| Formula | Functional | Remark | Dissociation energy at 0 K [eV] |
|---|---|---|---|
| gas-phase dissociation InH2(iPr) → InH(iPr) + H | B2GP-PLYP-D3(BJ)//ωB97X-D3(BJ) | not checked against measurements | 2.85 |
| gas-phase dissociation SiF(NHMe) → SiF + NHMe | PBE0-D3(BJ)//ωB97X-D3(BJ) | not checked against measurements | 4.26 |
| gas-phase dissociation YCl2(OiPr) → YCl2 + OiPr | ωB97M-V//ωB97X-D3(BJ) | not checked against measurements | 5.14 |
| the gas-phase dissociation Ga(MeCp)Me2 → Ga(MeCp)Me + CH3 | r²SCAN-D4//ωB97X-D3(BJ) | not checked against measurements | 2.91 |